Calculated properties

orthorhombic O12Sn3SrTi4 (Amm2) (12 GPa) was studied in r²SCAN, where its computed energy band gap equals 1.06 eV.